Calculated properties

a-InGaZnO4 cooled at a rate of 3 × 10¹² K/s, O atom (bonded to 2 In, 1 Ga and 1 Zn; 2.76 Å from the defect) at interstitial H (charge -1; as H on metal; nearest metals In at 1.8 Å, Ga at 2.7 Å, Zn at 2.9 Å, Ga at 2.9 Å and In at 2.9 Å); r2SCAN meta-GGA (remark: such values missed their lab check; a learned potential made the glass; usually not the lowest form at this charge; includes a lasting rearrangement of the glass); ¹⁷O QCC (C_Q) -2.49 MHz; EFG asymmetry parameter η 0.83